a 4H-SiC crystal grown in hydrogen (10^−1 bar, 1800 °C, anion share 0.5) with Al incorporated at 10^20 cm⁻³ and then heat-treated at 1200 °C was studied in VASP (PBEsol) (remark: hydrogen from H2 or its compound with the anion, whichever gives it the lower chemical potential; in holes, at the solubility limit), where its log₁₀ of the upper limit on doping in cm⁻³ equals 19.93.
Within r²SCAN, the (311) surface of full-Heusler Ru₂SiTi is found to have a surface formation energy of 3.14 J m-2.
Within r²SCAN, Bi2MoO6 [Aea2] is found to have a mass density of 7.99 g cm⁻³, a signed distance to the hull of all other phases (positive above) of -22 meV/atom and an energy of cohesion of 4.77 eV atom⁻¹. Experiment gives Bi2MoO6 (γ'', orthorhombic, metastable) a density of 7.85 g/cm³ (X-ray density).
Ba₃Nb₈O₁₃ [Cmmm, orthorhombic] was studied in r2SCAN+rVV10, where its net magnetic moment μ equals 0.00 μ_B/atom.
Within r²SCAN, Ba2TeO5 [Pnma] (no spin) is found to have an average volume per atom of 15.5 Å³/atom.
Within r²SCAN, the (001) surface of Li2BaPd2 [I4/mmm] is found to have a surface formation energy of 0.82 J m-2.
The (101̄3) surface of AuSiY [P6₃/mmc, hexagonal] was studied in r²SCAN, where its surface formation energy equals 1.35 J m-2.
InSnF3 [P212121] was studied in optB86b-vdW, where its net magnetic moment μ equals 0.00 μ_B/atom.
The (100) surface of GeIrTi [Pnma, orthorhombic] was studied in r²SCAN, where its surface formation energy equals 1.77 J m-2.
Within PBEsol, V2CrB6 [P6/mmm] is found to have a mass density of 5.31 g cm⁻³ and a DOS at the Fermi level of 0.42 per eV per atom.
Er₂SSe₂ [Immm, orthorhombic] was studied in r2SCAN+rVV10, where its E_form equals -2.23 eV atom⁻¹.
Within r²SCAN, La2Cu2Pb [P4/mbm] is found to have a net magnetic moment μ of 0.00 μ_B/atom.
The (001) surface of TlIF4 [P4/m] (against: CdTe) was studied in band alignment (HSE06, as a correction to r2SCAN+rVV10), where its HSE06 conduction band offset relative to CdTe equals 1.63 eV, its HSE06 hole injection barrier from CdTe equals 0.60 eV and its lower of the HSE06 electron and hole injection barriers from CdTe equals 0.60 eV.
As₃GaIn₂ [I4̄m2, tetragonal] was studied in HSE06+D3, where its average volume per atom equals 25.5 Å³/atom.
LaSbTe [I4/mmm] was studied in r2SCAN+rVV10, where its mass density equals 6.92 g cm⁻³, its signed distance to the hull of all other phases (positive above) equals 15 meV/atom, its energy of cohesion equals 4.66 eV atom⁻¹ and its DOS at the Fermi level equals 0.20 per eV per atom.
GeNdNi₂Si [I4mm, tetragonal] was studied in r²SCAN (remark: 4f moments left out), where its net magnetic moment μ equals 0.00 μ_B/atom.
HSnTi₃ [Pm3̄m, cubic] was studied in r2SCAN+rVV10, where its average volume per atom equals 14.3 Å³/atom.
Within r²SCAN, Nd₄Ni₂PbSb₃ [Pmm2, orthorhombic] (remark: 4f moments left out) is found to have a net magnetic moment μ of 0.00 μ_B/atom.
Within the study of a defect in HSE06 (on r2SCAN+rVV10's structures), O_F in F₅LiPb₂ [Cmc2₁, orthorhombic] is found to have a HSE06 donor ionization energy of 4.07 eV, an acceptor transition level of the defect above the valence band maximum (HSE06) of 1.71 eV and a deepest defect transition level measured from the nearer of the VBM and CBM (HSE06) of 1.71 eV.
Within r²SCAN, Ca₃GeO₅ [P6₃mc, hexagonal] is found to have a calculated band gap of 2.79 eV.
CuLa [Pnma, orthorhombic] was studied in r²SCAN, where its E_form equals -0.17 eV atom⁻¹.
Y₃Si₅ on silicon with a substrate doping of 3 × 10²⁰ cm⁻³ was studied in VASP (PBE), where its Schottky barrier to the conduction band equals 0.0514 eV, its depth of the Fermi level in the slab's own bands equals 0.00 eV and its log10 of the p-type specific contact resistivity equals -8.48 Ω cm².
IrLa₂Li [Fm3̄m, cubic] was studied in PBE, where its net magnetic moment μ equals 0.00 μ_B/atom.
CuScO₂ with Mg impurities at 10^19.6 cm⁻³, obtained under growth conditions of T = 350 °C, anion share 1 and Cu share 1 was studied in HSE06 defect energies in mass-action equilibrium, where its chemical potential excess over saturation equals 0.493 eV.